Calculated properties

Nb3B4 in Immm, orthorhombic by SCAN (remark: doubtful: it includes the strain energy of another functional's geometry) => E_form -0.80 eV atom⁻¹
AlNiCo8Nb2 in P3m1, trigonal by r²SCAN (remark: doubtful: it includes the strain energy of another functional's geometry) => E_form -0.05 eV atom⁻¹
Sc2Ta3S6 in R32, rhombohedral by r²SCAN => E_form -1.41 eV atom⁻¹
CoNiAgCu in Pmm2 by DFT-LDA (remark: doubtful: it includes the strain energy of another functional's geometry) => E_form 0.31 eV atom⁻¹
Ni9ZnSb2 in I4/mmm, I4/mmm order with 67% unlike pairs by GGA-PBEsol => E_form -0.18 eV atom⁻¹
Sc2CI2 in P-3m1, trigonal by SCAN+rVV10 => E_form -1.23 eV atom⁻¹
C6F4S4 in P2_1/c, monoclinic by r2SCAN+D3(BJ) => E_form -0.32 eV atom⁻¹
TiCaF5 in C2/c, monoclinic by r²SCAN => E_form -3.91 eV atom⁻¹
Cr6PdGa in Pm-3 by PET-OMat-S (machine-learned potential) => E_form 0.10 eV atom⁻¹
W5Ta3 in R32, rhombohedral by LAK (remark: doubtful: it includes the strain energy of another functional's geometry) => E_form 0.06 eV atom⁻¹
Hg3PbTe4 in Pm-3m by TM => E_form -0.09 eV atom⁻¹
AgNiB2F8 in P-3m1, trigonal by r²SCAN => E_form -2.36 eV atom⁻¹